Calculated properties

- rhombohedral Mn<sub>2</sub>FeAsO<sub>6</sub> in R3: PBE0 calculated electronic band gap 3.3 eV
- RbP3O8 in P1: DD-r²SCANH with spin-orbit coupling calculated electronic band gap 10.1 eV